{"compound": "Cr1 V5 W4", "space_group": "P4/mmm", "method": "PET-OMat-S (machine-learned potential)", "enthalpy of formation [eV/atom]": -0.06}